Pnma ZrGe(110) on Pna21 CdP2(100) was studied in r2SCAN+rVV10, where its shortest film–substrate distance equals 2.59 Å and its interfacial dipole equals -0.133 eV.
Within r2SCAN+rVV10, Mn5Si3-type Ti5Si3 (10-10) on cubic BaZrO3 (110) is found to have a shortest film–substrate distance of 1.97 Å and an interfacial dipole of 1.26 eV.
rhombohedral AgScO2 (01-12) on SiO2 (001) [I-42d], lattice match 2 was studied in r2SCAN+rVV10, where its shortest film–substrate distance equals 1.66 Å and its interfacial dipole equals -2.96 eV.
H-phase Ti2AlN (0001) on rhombohedral ZnGeO3 (0001) was studied in r2SCAN+rVV10, where its shortest film–substrate distance equals 2.34 Å and its interfacial dipole equals 2.04 eV.
Within r2SCAN+rVV10, tetragonal TiAl3 (101) on monoclinic Y2SiO5 (11-1) is found to have a shortest film–substrate distance of 1.77 Å and an interfacial dipole of 1.91 eV.
tetragonal FePd (001) on orthorhombic CaSnO3 (100) was studied in r2SCAN+rVV10, where its shortest film–substrate distance equals 1.92 Å and its interfacial dipole equals 0.380 eV.
P63/mmc MnAs(10-10) on F-43m GaAs(100) was studied in r2SCAN+rVV10, where its shortest film–substrate distance equals 2.41 Å.
face-centered cubic Al (111) on trigonal GaPO4 (0001) was studied in r2SCAN+rVV10, where its shortest film–substrate distance equals 1.85 Å and its interfacial dipole equals -1.45 eV.
L12-ordered CuAu3 (100) on cubic ZnGa2O4 (100) was studied in r2SCAN+rVV10, where its shortest film–substrate distance equals 1.87 Å and its interfacial dipole equals -1.21 eV.
Within r2SCAN+rVV10, body-centered cubic Na (110) on orthorhombic AlGaN2 (100) [wurtzite (11-20)] is found to have a shortest film–substrate distance of 2.30 Å and an interfacial dipole of -1.18 eV.
Within r2SCAN+rVV10, body-centered cubic K (110) on zircon-type ZrSiO4 (100) is found to have a shortest film–substrate distance of 2.66 Å and an interfacial dipole of -1.11 eV.
Within r2SCAN+rVV10, cubic TiN (100) on B1 MgO (100) is found to have a shortest film–substrate distance of 2.14 Å and an interfacial dipole of 1.14 eV.
face-centered cubic Au (111) on tetragonal XeIF7 (001), lattice match 2 was studied in r2SCAN+rVV10, where its shortest film–substrate distance equals 2.72 Å and its interfacial dipole equals -0.997 eV.
P4/mmm MnGa(001) on P-3m1 Sm2O2S(0001), fit 2 was studied in r2SCAN+rVV10, where its shortest film–substrate distance equals 1.97 Å.
Within r2SCAN+rVV10, face-centered cubic Pd (100) on hexagonal Si3N4 (10-10) is found to have a shortest film–substrate distance of 2.04 Å and an interfacial dipole of -1.31 eV.
fcc Cu (100) on cubic pyrochlore Ca2Nb2O7 (110) was studied in r2SCAN+rVV10, where its shortest film–substrate distance equals 1.97 Å and its interfacial dipole equals 0.690 eV.